DFT results

At the r2SCAN level, Ca2Sc2Sb2P [I4/mmm] shows an average volume per atom of 27.3 A^3/atom.
At the PET-OMat-S (machine-learned potential) level, TiMo8 intermetallic [I4/mmm] shows an average volume per atom of 15.8 A^3/atom.